compound & space group & system & functional & remark & result \\
\hline
corundum (aluminium oxide) & - & ($\mathrm{H_{i}}$–$\mathrm{Zr_{Al}}$) defect complex, charge +1, spin 1/2, about C1 symmetry, nucleus: Zr with 1 H at 1.93 Å and 6 O at 1.99 to 2.14 Å, part of the defect, 1.93 Å from the atom with the most spin & r2SCAN on HSE06 geometries & this charge is never the stable one; the isotropic part is numerically unsure by about 3 MHz; the isotropic part lacks core polarization; in a test radical the isotropic part was over 25% off the all-electron value & a$_{iso}$(⁹¹Zr) -58.3 MHz \\
SiH$_{2}$Cl$_{2}$ on OH-terminated Si(111), all top-layer Si dangling bonds capped by OH & - & molecularly adsorbed at 0.87 per nm² & r2SCAN+rVV10 & not checked against measurements; an idealized termination & adsorbate binding energy E$_{b}$ (more negative = stronger binding) -0.41 eV \\
MgO & Fm-3m & interstitial C, charge +4, no free-carrier scattering, 1e20 defects/cm³ & PBEsol (partly with r2SCAN force constants) + T-matrix and Boltzmann transport & the same calculation in r2SCAN missed its lab check on dopants that give free carriers; the defect's scattering is probably a little low & LTC at 300 K with the defect modelled as massless and altering only the interatomic force constants 32.5 W m⁻¹ K⁻¹ \\
a 4-atom Fe cluster on monolayer MoTe2 & - & lowest form found, unreacted with the surface & DFT (PBEsol) & the same calculation in r2SCAN+rVV10 missed its lab check; rests on an intact structure that is metastable against reacting with the surface; a cluster changed between flat and heaped in this method; the flat form isn't level & energy per atom relative to the bulk metal 2.33 eV; cohesive energy per atom of the adsorbed cluster, including its bonding to the surface, vs. free atoms (positive = bound) 3.33 eV; E_2 + E_2 − E$_{N}$ (adsorbed clusters, N the total number of atoms) 0.35 eV \\
Al(N(CH3)2)Cl2 adsorbed on Al/Cu-terminated θ-CuAl2(101) & - & - & rev-vdW-DF2 & this method missed its lab check on binding energies & G$_{ads}$ (harmonic), 10 Pa, 200 °C -0.74 eV; G$_{ads}$ (harmonic), 10 Pa, 300 °C -0.46 eV; G$_{ads}$ (harmonic), 10 Pa, 400 °C -0.19 eV \\
F-for-O substitution in amorphous In-Ga oxide with 1 In to every 5 Ga & - & - & r2SCAN meta-GGA & a learned potential made the glass; not checked against measurements & standard deviation over sites of the Fermi level, counted upwards from the conduction band minimum, at which the ion takes two electrons and parts into a neutral O vacancy and a distant ion (charge +1) 0.23 eV \\
reactant complex of the gas-phase abstraction Cu(P(CH3)3)(acac) + Cl → Cu(P(CH2)(CH3)2)(acac) + HCl & - & doublet; acac: acetylacetonate & ωB97X-D3(BJ) & - & d(C–H) for the bond broken by the reaction 1.10 Å; Mayer bond order of the reaction's scissile C–H bond 0.93; d(Cl–H) for the bond formed by the reaction 2.86 Å; Mayer bond order of the Cl–H bond formed in the reaction 0.02 \\
monoclinic zirconium oxide & - & $\mathrm{Au_{Zr}}$, charge -3, atom: Zr with 7 O at 1.97 to 2.39 Å and 1 Au at 2.84 Å, 2.8 Å from the defect & r2SCAN ΔSCF & such values missed their lab check, which had only other elements & binding-energy shift of the Zr 3d photoemission peak from its position in the defect-free material -0.67 eV; initial-state Zr 3d binding-energy shift with respect to the pristine crystal -0.53 eV; screening contribution to the Zr 3d binding-energy shift with respect to the pristine crystal -0.14 eV \\
reaction AlCpI2* → AlCpI* + I* on Al-terminated D023-ZrAl3(110) & - & - & rev-vdW-DF2 & this method missed its lab check & transition-state energy relative to the adsorbed reactant 0.07 eV; E$_{a}$,app (from the gas-phase reactant) -2.41 eV \\
hydroxylated (101) surface of α-cristobalite SiO$_{2}$, 4.9 OH nm⁻², all single silanols & - & reaction O-Ni(iPr-amd)* + N2H4 → O-Ni(NHNH2)* + HiPr-amd (co-reactant's ligand exchange; following O-H* + Ni(iPr-amd)2 → O-Ni(iPr-amd)* + HiPr-amd; the grafted Ni is bonded to one O and one OH of the surface; iPr-amd = N,N'-diisopropylacetamidinato), A = 1.63 nm² per surface cell & HSE06-D3(BJ)//r2SCAN+rVV10 & not checked against measurements; the reference surface isn't in its lowest form; the reference surface relaxed to a lower form; the surface rearranged as it relaxed & E$_{ads}$ before reaction (negative = bound) -0.98 eV; energy of reaction between isolated reactants and isolated products 1.59 eV; ΔE$_{rxn}$ from the separated reactants to the separated products, at the most favourable site found 0.82 eV; reaction energy ΔE, separated reactants → adsorbed products (before desorption) -0.13 eV; energy required to desorb the gaseous product 1.71 eV \\
non-crystalline InGaZnO$_{4}$ & - & O atom (neighbours Ga at 2.02 Å (which has 5 O), In at 2.08 Å (5 O), In at 2.10 Å (5 O), Zn at 2.40 Å (5 O); 2.55 Å from the defect) at an O vacancy with one H 2.2 Å away (charge -1; as H on metal; the missing O was bonded to 1 In, 1 Ga and 1 Zn; the metals nearest to the vacant site are In at 1.6 Å, Ga at 1.7 Å, Zn at 2.5 Å, Zn at 2.7 Å and Ga at 3.7 Å) & LAK ΔSCF on r2SCAN geometries & not checked against measurements; a learned potential made the glass; metals trap two of the electrons, and in HSE06 such forms are almost never as stable as charge +1; without the cell's charged background, about 0.2 eV higher per unit of positive charge & O 1s XPS binding energy shift vs. the mean over O atoms in the defect-free film -0.52 eV \\
W at the Σ7 (321)[-111] symmetric tilt grain boundary in fcc Cu & - & substituting on the most open Cu site, one solute atom per 0.96 nm² & r2SCAN meta-GGA & this method missed its lab check & segregation energy relative to a substitutional site in bulk Cu (negative = favorable segregation) -0.53 eV \\
Ni interstitial in a-ZnSnO$_{3}$ & - & midgap Fermi level & PBEsol on r2SCAN geometries & not checked against measurements; a learned potential made the glass & stable charge state q 2 e \\
the aqueous cleavage of the Si-Si bond of SiH3-SiH3 (a cluster model of silicon) by OH⁻ & - & no further explicit waters, etchant at 1 mol/L, associative path & DLPNO-CCSD(T)/CBS//B3LYP-D4 plus ωB97M-V/SMD solvation & this method missed its lab check; no saddle was found, so a constrained structure stands in for it; in ωB97M-V/SMD it lies below a neighboring minimum, so is no barrier from that side; with so few waters the separated reactants lie too high, so the etchant seems too reactive & Gibbs free energy ΔG at 25 °C of the second transition state, in which the Si–Si bond breaks, referenced to infinitely separated reactants -12.6 kJ mol⁻¹ \\
amorphous In-Ga oxide (In:Ga = 1:1) & - & O atom (of those within 4 Å) whose 1s level changes most at an O vacancy holding one H (charge +1) & HSE06 on r2SCAN geometries & such values missed their lab check; a learned potential made the glass; some sites aren't minima in HSE06; some sites include a lasting rearrangement of the glass & average absolute ¹⁷O quadrupole coupling constant C_Q for 24 sites 4.19 MHz; smallest absolute ¹⁷O quadrupole coupling constant C_Q among 24 sites 1.06 MHz; ¹⁷O NMR quadrupolar coupling magnitude abs(C_Q), highest of 24 sites 6.94 MHz; standard deviation (1σ) of the magnitude of the ¹⁷O quadrupolar coupling constant C_Q over 24 sites 1.71 MHz; site-averaged ¹⁷O quadrupolar coupling magnitude abs(C_Q) over 4 sites bonded to 3 Ga 5.64 MHz; ¹⁷O C_Q magnitude (mean of the 5 sites with 2 In and 1 Ga neighbors) 6.01 MHz \\
single Mg atom adsorbed on clean orthorhombic NiSi(010) (Pnma axes, b shortest) & - & - & transition-state theory on r2SCAN+rVV10 & this method missed its lab check on barriers; probably depends on the cell's size; the thin slab distorts; the surface is metastable, as it has a lower form & k$_{hop}$ per path along the easiest direction (T = 25 °C) 790 s⁻¹; k$_{hop}$ per path along the easiest direction (T = 100 °C) 72000 s⁻¹; k$_{hop}$ per path along the easiest direction (T = 250 °C) 1.2e+07 s⁻¹; k$_{hop}$ per path along the easiest direction (T = 400 °C) 2.1e+08 s⁻¹ \\
[Hf(C$_{6}$H$_{5}$O$_{7}$)(H$_{2}$O)$_{5}$]⁺ in aqueous solution & - & square antiprismatic, singlet, ligand bound by 1 alcohol O and 2 carboxyl O, protonated at carboxyl O; ligand, in any protonation state: citrate & B3LYP-D4/C-PCM with no outer waters & - & length of the O–H bond to the most positive H atom 0.972 Å; vibrational ZPE 639.0 kJ mol⁻¹; Hf coordination number 8 \\
substitutional S–V_Ru pair diffusion along the Σ3 (111)[1$\bar{1}$0] symmetric tilt grain boundary in CsCl-type RuAl & - & - & RPBE & not checked against measurements; the defect's lowest form includes an antisite, and might come apart; a path might leave an antisite behind & migration barrier along the easiest direction, referenced to bulk 0.24 eV; migration barrier in the easiest direction minus the bulk's, plus the segregation energy -1.17 eV \\
AlP (F-43m) with Se on 1.56% of the P sites (3.8×10²⁰ cm⁻³) & - & periodic array of neutral dopants, at the undoped r2SCAN lattice, no spin-orbit coupling & r2SCAN meta-GGA & not checked against measurements & free electrons per dopant 1 \\
Ti(NH3)CpCl adsorbed on N/Ti-terminated TiN(100) & - & - & rev-vdW-DF2 & this method missed its lab check & ΔE$_{f}$ (vs. Ti(s), CH$_{4}$(g), HCl(g), NH$_{3}$(g), H$_{2}$(g)) 1.63 eV \\
the second transition state in the aqueous cleavage of the Si-N bond of SiF3-N(SiH3)2 (a cluster model of silicon nitride) by HF & - & no further explicit waters, etchant at 1 mol/L, associative path; at this point: Si-N breaks & B3LYP-D4/C-PCM & - & Si–N(leaving group) distance 2.761 Å; magnitude of the imaginary wavenumber 81 cm^-1 \\
amorphous indium gallium zinc oxide with an atomic ratio of In:Ga:Zn = 1:2:1 & - & O atom (bonded to 2 Ga and 1 Zn; 2.74 Å from the defect) at an O vacancy holding one H (charge -1; as H on metal; the missing O was bonded to 1 In and 2 Zn; nearest metals Zn at 1.7 Å, Zn at 1.9 Å, In at 2.3 Å, Ga at 3.3 Å and Ga at 3.7 Å) & r2SCAN meta-GGA & not checked against measurements; a learned potential made the glass; metals trap two of the electrons, and in HSE06 such forms are almost never as stable as charge +1; without the cell's charged background, about 0.2 eV higher per unit of positive charge; with the core hole its sign may differ & ΔE$_{B}$(O 1s, initial state) with respect to the pristine-film O average -0.20 eV; change in the atom's initial-state O 1s binding energy on introducing the defect 0.19 eV \\
vapor-phase abstraction reaction of Hf(CH$_{3}$O)$_{4}$ with fluorine atoms producing Hf(CH$_{3}$O)$_{3}$(HCHO) and HF & - & - & ωB97X-D3(BJ) & - & activation entropy ΔS‡ at 298 K and 1 bar for the doublet pathway from isolated reactants -130.8 J/(mol K); zero-point vibrational energy contribution to the enthalpy of activation from separated reactants along the doublet path -8.6 kJ mol⁻¹ \\
fluorinated monoclinic HfO2(-111), with 18.3 F per nm² & - & one impact of a neutral 75 eV Ar atom, incident along the normal, on a line that passes 1.14 Å from F 1.0 Å above the top and 1.30 Å from Hf 0.5 Å below the top, slab at 0 K, depths below the host's highest atom, negative above it & r2SCAN molecular dynamics & one trajectory, not a mean & nearest-neighbor distance d$_{NN}$ of the projectile at 0.7 fs 3.25 Å; nearest-neighbor distance d$_{NN}$ of the projectile at 4.1 fs 2.65 Å; nearest-neighbor distance d$_{NN}$ of the projectile at 7.5 fs 2.09 Å; nearest-neighbor distance d$_{NN}$ of the projectile at 11 fs 1.63 Å; nearest-neighbor distance d$_{NN}$ of the projectile at 14.7 fs 1.51 Å; nearest-neighbor distance d$_{NN}$ of the projectile at 18.8 fs 1.89 Å \\